{"formula": "In₄Ni₂Y₅", "sg": "Pbam, No. 55", "xc": "r2SCAN", "mean Bader effective charge QB of Y [e]": 1.49, "mean Bader effective charge QB of Ni [e]": -1.42, "mean Bader effective charge QB of In [e]": -1.15}
{"formula": "InY₂Na₃O₆", "sg": "C2/m, No. 12", "xc": "r2SCAN", "mean Bader effective charge QB of Na [e]": 0.86, "mean Bader effective charge QB of Y [e]": 2.16, "mean Bader effective charge QB of In [e]": 1.85, "mean Bader effective charge QB of O [e]": -1.46}
{"formula": "Ru₅Ti₂B₄", "sg": "Pbam, No. 55", "xc": "r2SCAN", "mean Bader effective charge QB of Ti [e]": 1.51, "mean Bader effective charge QB of Ru [e]": -0.36, "mean Bader effective charge QB of B [e]": -0.30}
{"formula": "TaLiO₃", "sg": "C2/m, No. 12", "xc": "r2SCAN", "mean Bader effective charge QB of Li [e]": 0.91, "mean Bader effective charge QB of Ta [e]": 3.00, "mean Bader effective charge QB of O [e]": -1.30}
{"formula": "Ag₂Sc", "sg": "Cmcm, No. 63", "xc": "r2SCAN", "mean Bader effective charge QB of Sc [e]": 1.58, "mean Bader effective charge QB of Ag [e]": -0.79}
{"formula": "Sn₄PtPd₁₅", "sg": "P4/mmm, No. 123", "xc": "r2SCAN", "mean Bader effective charge QB of Pd [e]": -0.22, "mean Bader effective charge QB of Pt [e]": -0.26, "mean Bader effective charge QB of Sn [e]": 0.88}
{"formula": "Cd₂MgO₃", "sg": "P3̄m1, No. 164", "xc": "r2SCAN", "mean Bader effective charge QB of Mg [e]": 1.75, "mean Bader effective charge QB of Cd [e]": 1.23, "mean Bader effective charge QB of O [e]": -1.41}
{"formula": "Ir₂CaP", "sg": "I4₁/amd, No. 141", "xc": "r2SCAN", "mean Bader effective charge QB of Ca [e]": 1.41, "mean Bader effective charge QB of Ir [e]": -0.68, "mean Bader effective charge QB of P [e]": -0.06}
{"formula": "C₁₀H₁₂BrNO₄", "sg": "P1̄, No. 2", "xc": "r2SCAN+rVV10", "mean Bader effective charge QB of C [e]": 0.21, "mean Bader effective charge QB of H [e]": 0.08, "mean Bader effective charge QB of O [e]": -0.81, "mean Bader effective charge QB of N [e]": 0.37, "mean Bader effective charge QB of Br [e]": -0.15}
{"formula": "ZnAgCuTi", "sg": "F4̄3m, No. 216", "xc": "r2SCAN", "mean Bader effective charge QB of Ti [e]": 1.39, "mean Bader effective charge QB of Cu [e]": -0.58, "mean Bader effective charge QB of Ag [e]": -0.83, "mean Bader effective charge QB of Zn [e]": 0.02}
{"formula": "Sr2Ir4Sn3Bi", "sg": "P-4m2", "xc": "r2SCAN", "mean Bader effective charge QB of Sr [e]": 1.44, "mean Bader effective charge QB of Ir [e]": -1.20, "mean Bader effective charge QB of Sn [e]": 0.52, "mean Bader effective charge QB of Bi [e]": 0.35}
{"formula": "In₄CuRh₃", "sg": "I4/mmm, No. 139", "xc": "r2SCAN", "mean Bader effective charge QB of Rh [e]": -0.74, "mean Bader effective charge QB of Cu [e]": -0.11, "mean Bader effective charge QB of In [e]": 0.58}
{"formula": "MoSnO₂", "sg": "P2/c, No. 13", "xc": "r2SCAN+U+rVV10", "mean Bader effective charge QB of Sn [e]": 0.69, "mean Bader effective charge QB of Mo [e]": 1.93, "mean Bader effective charge QB of O [e]": -1.31}
{"formula": "PSe2", "sg": "C2/m", "xc": "r2SCAN+rVV10", "mean Bader effective charge QB of P [e]": 0.42, "mean Bader effective charge QB of Se [e]": -0.21}
{"formula": "FeLiKCl₄", "sg": "P2₁, No. 4", "xc": "r2SCAN+U+rVV10", "mean Bader effective charge QB of K [e]": 0.87, "mean Bader effective charge QB of Li [e]": 0.91, "mean Bader effective charge QB of Fe [e]": 1.35, "mean Bader effective charge QB of Cl [e]": -0.78}
{"formula": "C17H12BrN3O6", "sg": "P-1", "xc": "r2SCAN+rVV10", "mean Bader effective charge QB of C [e]": 0.04, "mean Bader effective charge QB of H [e]": 0.09, "mean Bader effective charge QB of O [e]": -0.47, "mean Bader effective charge QB of N [e]": 0.39, "mean Bader effective charge QB of Br [e]": -0.08}
{"formula": "Y6As5Te", "sg": "C2/m", "xc": "r2SCAN+rVV10", "mean Bader effective charge QB of Y [e]": 1.80, "mean Bader effective charge QB of As [e]": -1.88, "mean Bader effective charge QB of Te [e]": -1.41}
{"formula": "Pt₅LaGe₂", "sg": "Immm, No. 71", "xc": "r2SCAN", "mean Bader effective charge QB of La [e]": 1.72, "mean Bader effective charge QB of Pt [e]": -0.57, "mean Bader effective charge QB of Ge [e]": 0.56}
{"formula": "GaIrFeTa", "sg": "F4̄3m, No. 216", "xc": "r2SCAN", "mean Bader effective charge QB of Ta [e]": 1.35, "mean Bader effective charge QB of Fe [e]": -0.06, "mean Bader effective charge QB of Ir [e]": -1.64, "mean Bader effective charge QB of Ga [e]": 0.35}
{"formula": "ReTb₃B₇", "sg": "Cmcm, No. 63", "xc": "r2SCAN", "mean Bader effective charge QB of Tb [e]": 1.54, "mean Bader effective charge QB of Re [e]": 0.30, "mean Bader effective charge QB of B [e]": -0.70}
{"formula": "AcCo₃Rb₂F₁₂", "sg": "R3̄, No. 148", "xc": "r2SCAN+U", "mean Bader effective charge QB of Rb [e]": 0.93, "mean Bader effective charge QB of Co [e]": 1.72, "mean Bader effective charge QB of Ac [e]": 2.50, "mean Bader effective charge QB of F [e]": -0.79}
{"formula": "RhMgLiH₆", "sg": "P4̄3m, No. 215", "xc": "r2SCAN", "mean Bader effective charge QB of Li [e]": 0.91, "mean Bader effective charge QB of Mg [e]": 1.71, "mean Bader effective charge QB of Rh [e]": -0.28, "mean Bader effective charge QB of H [e]": -0.39}
{"formula": "ZrK₂S₄", "sg": "Pbca, No. 61", "xc": "r2SCAN+rVV10", "mean Bader effective charge QB of K [e]": 0.83, "mean Bader effective charge QB of Zr [e]": 2.16, "mean Bader effective charge QB of S [e]": -0.95}
{"formula": "In₂AuBa₃", "sg": "C2/c, No. 15", "xc": "r2SCAN", "mean Bader effective charge QB of Ba [e]": 1.14, "mean Bader effective charge QB of Au [e]": -1.34, "mean Bader effective charge QB of In [e]": -1.04}